DFT results

| Formula | Symmetry | Case | Method | Remark | Result |
|---|---|---|---|---|---|
| rhombohedral WNbS₄ | R3m, #160 | iron-for-niobium substitution, 1-in-4 replacement | vdW-DF-cx | doubtful | average DOS within approximately ±0.4 eV of the Fermi level 0.143 states/eV per atom |
| Sb3GaSeS3Te2 | Cm | sheet, 1 layer | r2SCAN+D4 | doubtful | E_vac − E_CBM 5.1 eV |
| tetragonal WMoO₆ | P4mm, #99 | vanadium-for-tungsten substitution, 1-in-4 replacement | PBEsol | - | lattice constant a 5.273 angstrom; unit cell dimension c 3.986 angstrom; average bond length at the dopant site (5 nearest neighbors) 1.821 angstrom; relative change in mean atomic volume -0.612 % |
| trigonal AlGa₅N₃P₃ | P3m1, #156 | carbon-for-nitrogen substitution (next to 3 Al and 1 Ga), 1-in-9 replacement | PBEsol | doubtful | substitutional energy 2.1 eV |
| zinc-blende SiGe | F-43m | - | GFN1-xTB (tight binding) | - | volume per atom 23 Å3/atom |
| europium monoxide | - | film with its surfaces parallel to the (110) planes, ~9 Å thick, outermost Eu replaced by Y | r2SCAN | - | net magnetic moment μ 2.3 Bohr magnetons per atom |
| trigonal Y₃GaN₄ | P3m1, #156 | neutral nitrogen vacancy (site 3 of 4), 32-atom supercell | PBE | - | average outward displacement of the defect's nearest neighbors 0.067 angstrom; max. displacement of host atoms 0.121 angstrom |
| orthorhombic Ga₃As₂Sb | Imm2, #44 | (100) face, thickness t = 8.2 Å | PBEsol | - | ionization potential 4.8 eV |
| orthorhombic Al₄Ti | Immm, #71 | (001) face, thickness t = 14.0 Å | PBE | - | workfunction 4.6 eV |
| rhombohedral B₄N₃P | R3̄m, #166 | two-dimensional crystal, 3-layer slab | LDA | doubtful | ionization potential 6.1 eV |
| orthorhombic Ti₄ZrN₅ | Immm, #71 | - | revTPSS | - | average DOS within approximately ±0.4 eV of the Fermi level 0.416 states/eV per atom |
| orthorhombic titanium monosilicide | Cmmm, #65 | (100) face, thickness t = 5.4 Å | MACE-MPA-0 (machine-learned potential) | - | surface energy 1.7 J/m² |
| Sn2Si4C5Ge | P3m1 | - | MACE-MPA-0 (machine-learned potential) | - | isotropic shear modulus μ (Hill approximation) 72.37 GPa; Young's modulus E in the Hill approximation 185.3 GPa; elastic constant C11 221.1 GPa; elastic constant C12 77.11 GPa; elastic constant C13 95.24 GPa; elastic constant C33 308.0 GPa |
| cubic AgNaO | F4̄3m, #216 | (110) face, thickness t = 4.0 Å | RPBE | - | E_vac − E_CBM 3.8 eV |
| MnP-type nickel monosilicide | - | (001) face, thickness t = 11.0 Å | RPBE | - | average DOS within approximately ±0.2 eV of the Fermi level 0.375 states/eV per atom |
| Ni2AsI | - | (11-20) film, about 8 Å thick (on the ordered crystal's own axes) | PBE | - | average DOS within approximately ±0.2 eV of the Fermi level 0.626 states/eV per atom |
| orthorhombic VTi₂C₃ | Immm, #71 | - | GFN1-xTB (tight binding) | - | isotropic shear modulus μ (Hill approximation) 128.5 GPa; Young's modulus E in the Hill approximation 330.9 GPa; maximum phonon frequency at Γ (simulation cell) 592.9 1/cm; energy of mixing ΔE_mix (reference states: TiC and VC, both in space group Fm3̄m) -132.0 meV atom⁻¹; VRH Poisson's ratio 0.287; longitudinal wave speed cL in a polycrystal 8.861 km/s |
| Au2InSb | P21/m | (100) surface, 11.2 Å film | PBE | - | average distance from each atom to its closest neighbor 2.820 angstrom; film thickness measured between the outermost atomic centers 9.364 angstrom; shortest interatomic distance d_min 2.733 angstrom |
| orthorhombic mercuric sulfate | Pmn2₁, #31 | (100) face, thickness t = 16.4 Å | PBEsol | - | E_vac − E_CBM 6.1 eV |
| FeSi-type BeAu | - | (001) face, thickness t = 7.0 Å | PBEsol | - | surface energy 1.3 J/m² |
| hexagonal boron nitride | P6̄m2, #187 | two-dimensional crystal, 4-layer slab | PBE0@PBE | doubtful | ionization potential 7.1 eV |
| HfGeSi4N8 | Pm | - | PBEsol | - | electron band mass 0.57 m₀ |
| monoclinic NiPtTi₂Si₂ | P2₁/m, #11 | - | MACE-MPA-0 (machine-learned potential) | - | bulk modulus 179 GPa |
| Co3Ni2Si10 | C2/m | - | PBEsol | - | average DOS within approximately ±0.4 eV of the Fermi level 0.221 states/eV per atom |